Calculated properties

According to r2SCAN+rVV10 on r2SCAN geometries, the recoil ejection of HCl from the surface of a-SiO2 with free OH (reconstructed) + 2.8 HCl nm⁻² (kick along the outward normal to the group HCl as a whole, which has no covalent bonds to the surface and whose Cl lies 1.35 Å below the highest atom, 1.45 nm² cell at 0 K) (remark: not checked against measurements; a learned potential made the glass) has a frozen-fragment dissociation energy for loss of neutral HCl of 0.85 eV.
According to DD-PBE0 on HSE06 geometries, a F–N defect pair (F_O–N_O) in ferroelectric orthorhombic hafnium(IV) oxide (charge +1, spin 1/2, on the O site with 3 Hf at a mean 2.10 Å and the O site with 3 Hf at a mean 2.10 Å, about C1 symmetry, nucleus: Hf with 1 N at 2.10 Å and 6 O at 2.13 to 2.22 Å, 2.1 Å from the atom with the most spin) (remark: the electron may be partly the host's own; the isotropic part lacks core polarization) has a Hf-177 isotropic HFCC of -23.9 MHz and an axial part (A∥ − A_iso)/2 of the ¹⁷⁷Hf hyperfine tensor of 0.66 MHz.